Crystal  Symmetry  System  experimental value  Method  Remark  Result
hexagonal 2H-MoTe2 (P63/mmc) with Te sites 1% occupied by N (2.6×10²⁰ dopants/cm³)  -  bulk layered structure, periodically repeated neutral impurities, r2SCAN+rVV10 lattice of the pure host, spin-orbit coupling not included  -  LAK on r2SCAN+rVV10 geometries  not checked against measurements  energy of the conduction valley at K relative to the band edge in the undoped host 0.171 eV; Δ(E_K − E_CBM) of the conduction valley at K on doping -0.053 eV; depth of the K valence valley below the VBM, undoped host 0.025 eV
magnesia  -  magnesium-site iron, charge +2, spin 2, about D4h symmetry, nucleus: Mg with 6 O at 2.06 to 2.16 Å, 4.25 Å from the atom with the most spin, mean of 2 alike  -  PBEsol on HSE06 geometries  -  ²⁵Mg NQCC 1.79 MHz; net spin within the atom's Voronoi cell 0.007 electrons
amorphous GaZnO_x (Ga/Zn = 5/1)  -  14 non-hydroxyl O atoms (those within 4 Å of the defect) at interstitial H (charge +1; as a hydroxyl; nearest metals Ga at 2.3 Å, Ga at 2.4 Å, Ga at 2.7 Å, Ga at 2.9 Å and Ga at 3.0 Å)  -  r2SCAN meta-GGA  not checked against measurements; a learned potential made the glass; without the cell's charged background, about 0.2 eV higher per unit of positive charge  mean initial-state chemical shift in O 1s binding energy with respect to the same sites in the defect-free host 0.08 eV
zinc-blende CdTe  F-43m  Sb on Cd's site  CdTe (phase not stated): defect level above the valence band = 65 meV (for Sb, 1.6 K, acceptor, conducting p-type film, photoluminescence), defect level above the valence band = 65 meV (for Sb, 1.6 K, acceptor, p-type conducting film, photoluminescence)  DD-RSH-CAM  spin-orbit coupling matters here, and is left out; a lower state may be missing; a charge may not be stable  charge-state transition level (0/-) referenced to the VBM 1.89 eV; charge-state transition level (0/-) under the CBM 0.08 eV
gas-phase abstraction Co(Me-amd)2 + OH → Co(CH3NC(CH2)NCH3)(Me-amd) + H2O  -  Me-amd: N,N'-dimethylacetamidinate  -  PW6B95-D3(BJ)//ωB97X-D3(BJ)  the same calculation in ωB97M-V missed its lab check on activation energies  activation enthalpy at 298 K (from separated reactants, quintet path) -42.5 kJ/mol
O_i near the m-ZrO2(001)/a-SiO2 interface  -  3.6 Å into the monoclinic ZrO2 from interface 1, bonded to 1 O + 3 Zr at charge +2, bonded to 3 Zr at charge -2, Fermi level at the VBM of monoclinic ZrO2, against O2 molecules  -  HISS  one site in one model; its depth differs with its charge; not checked against measurements  formation energy of the defect with charge q = +2 -2.47 eV; formation energy of the defect with charge q = +1 0.09 eV; formation energy of the defect with charge q = -1 4.93 eV
a single Os adatom at a B step (with a triangular microfacet) of Os(0001)  -  -  -  transition-state theory on PBEsol with r2SCAN+rVV10's prefactor  the same calculation in r2SCAN+rVV10 missed its lab check on barriers; the prefactor is assumed, and may be tenfold off  per-path rate constant for interlayer exchange down the step at 25 °C 4.9e-05 s⁻¹; per-path rate constant for interlayer exchange down the step at 100 °C 0.12 s⁻¹; per-path rate constant for interlayer exchange down the step at 250 °C 900 s⁻¹; per-path rate constant for interlayer exchange down the step at 400 °C 130000 s⁻¹
a-In–Ga–Zn–O with cation ratio In:Ga:Zn = 2:1:2  -  In atom (bonded to 5 O; to 4 O without the defect; 3.21 Å from the defect) at an O vacancy (charge +2; the missing O was bonded to 3 In and 1 Zn; nearest metals Zn at 2.0 Å, In at 2.2 Å, In at 2.6 Å, Zn at 2.8 Å and In at 3.2 Å)  -  LAK on r2SCAN geometries  such values missed their lab check, which had only other elements; a learned potential made the glass  C_Q (e²qQ/h) of ¹¹⁵In -199 MHz